Simulation summary

We ran HSEsol on a (110) slab of GdPtSi (thickness: approx. 7 Å) and found that its net magnetization is 2.45 μB/atom.